[DFT (r2SCAN)] interstitial H at the coincidence interface of B20 CoSi(001) with O-terminated α-quartz SiO2(0001), one impurity atom per 1.54 nm², near-coincidence match of 8:7 surface cells, in-plane rotation 0°, misfit accommodated by straining SiO2 2.9% and 1.8% (remark: this method missed its lab check; an idealized interface, with no sites tried inside the SiO2; the partner has distorted; the host has moments that may be an artifact; the interface was relaxed in a higher electronic state; the conductor would break within itself first; the fracture surfaces are metastable; the bare oxygen-rich face may have a lower form): Rice-Wang change in work of separation per solute atom, solute on the CoSi fracture surface (negative if embrittling) = -0.04 eV, areal change in work of separation caused by the solute (negative if embrittling), solute on the CoSi fracture surface = 0.00 J/m2
[optB88-vdW//rev-vdW-DF2] reaction Ta((CH3)3CNH)(NH)* + H* → Ta(NH)* + (CH3)3CNH2* on N-terminated ε-TaN(10-11) (remark: this method puts whole depositions too far uphill): ΔE_rxn (species adsorbed separately) = 1.10 eV